| formula | space group | case | method | density of states within about 0.2 eV of the Fermi level [states/eV per atom] | mean Fermi velocity [10⁵ m/s] |
|---|---|---|---|---|---|
| alpha-TiAu | - | - | PBE | 0.546 | 4.110 |
| columbium carbide (NbC) | Cmcm | constrained to the NbB lattice | PBE | 0.563 | 5.629 |